r2SCAN+rVV10 predicts that the band of the Si-O stretch of OH bonded to Si (the higher in wavenumber of 2 such; one mode per cell) at the reacting site after the step Zn-O-H* + Hf(NMe2)4 → Zn-O-Hf(NMe2)3* + HNMe2 (earlier: ZnMe2 binds at O-H and loses Me as CH4, then H2O replaces the grafted group's Me with OH, releasing CH4) on alpha-cristobalite SiO2 (101) surface carrying 4.9 × 10¹⁴ single silanols/cm² (supercell cross-section 1.6 nm²) (remark: not checked against measurements; the product may have lower forms) has an infrared intensity (per cell, field normal to the surface) of 76 km/mol.